Formula	Space group	System	measured	Method	Remark	Result
wurtzite AlN	P63mc	C on N's site next to a vacancy of Al, net spin 0 μB at charge +2 and 1 μB at charge +1	-	HSE06	it has rearranged away from the named sites; the same atoms are lower as another defect; one charge is never the lowest (negative U); an unsure charge correction	transition level ε(+1/+2) measured from the VBM 2.79 eV; transition level ε(+1/+2) measured down from the CBM 2.80 eV
HfSiO4 (hafnium orthosilicate)	I41/amd	Si–vacancy defect pair (Si_Hf–V_Hf), lowest-energy structure taken separately for each charge	-	DD-r2SCAN	not checked against measurements	transition level ε(−1/0) measured from the VBM 2.09 eV; pressure coefficient of ε(0/-1) − EV 8 meV/GPa; ∂(E_CBM − ε(0/-1))/∂P 17 meV/GPa
Al3InP4	P-43m	W on the Al site (W_Al), atomically ordered alloy	-	HSE06	spin-orbit coupling matters here, and is left out; less sure for a partly filled d or f shell; a charge may not be stable; the host's gap may be too narrow	transition level ε(+1/+2) measured from the VBM 0.20 eV; transition level ε(+1/+2) measured down from the CBM 2.20 eV
monoclinic zirconium dioxide	P21/c	Sr–H defect pair (Sr_Zr–H_i), lowest-energy structure taken separately for each charge	-	r²SCAN	the pair may not be bound; not checked against measurements	transition level ε(−3/−1) measured from the VBM 3.54 eV; pressure coefficient of ε(-1/-3) − EV 2 meV/GPa; ∂(E_CBM − ε(-1/-3))/∂P -1 meV/GPa
diamond cubic silicon	-	substitutional O (O_Si), spin state with total moment 1 μB for defect charge +1 and 0 μB for defect charge 0	Si (Fd-3m): defect level below the conduction band = 0.16 eV (for O, donor, deep level), defect level below the conduction band = 0.16 eV (for O, donor, one of two levels)	DD-r2SCAN	it has rearranged away from the named sites	transition level ε(0/+1) measured from the VBM 0.09 eV; transition level ε(0/+1) measured down from the CBM 1.06 eV
ZnMgO2	Pmc21	S on the O site (S_O), ordered alloy, 2a site coordinated by 2 Mg and 2 Zn at an average distance of 1.98 Å	-	DD-RSH-CAM	the host's gap may be too wide	transition level ε(+2/+4) measured from the VBM 1.28 eV; transition level ε(+2/+4) measured down from the CBM 4.45 eV; transition level ε(0/+2) measured from the VBM 1.96 eV; transition level ε(0/+2) measured down from the CBM 3.78 eV
tetragonal BaTiO3	P4mm	interstitial K	-	DD-RSH-CAM	the perfect host is probably unstable at 0 K; a lower state may be missing; this method missed its lab check	transition level ε(0/+1) measured from the VBM 3.69 eV; transition level ε(0/+1) measured down from the CBM 0.63 eV
4H-silicon carbide	-	As on the Si site adjacent to vanadium on the Si site, lowest-energy structure taken separately for each charge	-	DD-r2SCAN	the pair may not be bound; not checked against measurements	transition level ε(+1/+2) measured from the VBM 0.72 eV; pressure coefficient of ε(+2/+1) − EV 10 meV/GPa; ∂(E_CBM − ε(+2/+1))/∂P -7 meV/GPa
adjacent substitutional cobalt (on the tungsten site) and oxygen (on the selenium site) in free-standing monolayer 2H-WSe2	-	-	-	dielectric-dependent range-separated hybrid r2SCAN	such values missed their lab check	transition level ε(−2/−1) measured from the VBM 2.39 eV; transition level ε(−2/−1) measured down from the CBM 0.19 eV; ε(-1/-2) − E_vac -3.38 eV
Al4Sb3As	P-43m	O on As's site, an ordered alloy	-	G₀W₀@r2SCAN + r2SCAN+rVV10 relaxation energies	spin-orbit coupling matters here, and is left out; not converged with the cell's size; not checked against measurements	transition level ε(−1/+1) measured from the VBM 0.88 eV
Ir atom dissolved interstitially in amorphous AlN	-	average of the lowest-energy sites of the cells	-	HSE06 on r2SCAN geometries	not checked against measurements; a learned potential made the glass; charge or spin leaves the guest in some cells	transition level ε(+2/+3) measured from the VBM 0.43 eV; transition level ε(+1/+2) measured from the VBM 0.79 eV
tetragonal rutile stannic oxide	-	Hg on the Sn site (Hg_Sn), spin state with total moment 1 μB for defect charge -1 and 0 μB for defect charge -2	-	DD-r2SCAN	-	transition level ε(−2/−1) measured from the VBM 2.63 eV; transition level ε(−2/−1) measured down from the CBM 1.36 eV